{"compound": "CsRbLi2Zn2S4", "space_group": "C2", "method": "DFT (LDA)", "mixing enthalpy with respect to C2/c RbLiZnS2 and C2/c CsLiZnS2 [meV atom⁻¹]": 3.829}